Calculated properties

r2SCAN+rVV10 run on amorphous sp²-bonded BN, one NH3 molecule, at one cell's lowest site, centred 2.39 Å from the nearest atom of the undisturbed glass, closest contact N to B 1.55 Å, at rest (remark: the glass is a bond-switching model; bonds of the glass change; for the intact gas, which may also react with the glass; counted from a lower form of the glass) finished: harmonic vibrational frequency of the guest's highest mode with the glass atoms frozen = 3450 1/cm, guest harm. vib. freq. (2nd highest, glass fixed) = 3330 1/cm, 3rd highest guest harmonic frequency in the frozen-host approximation = 2310 1/cm, harmonic vibrational frequency of the guest's 4th highest mode with the glass atoms frozen = 1590 1/cm, harmonic vibrational frequency of the guest's 5th highest mode with the glass atoms frozen = 1560 1/cm, harmonic vibrational frequency of the guest's 6th highest mode with the glass atoms frozen = 1460 1/cm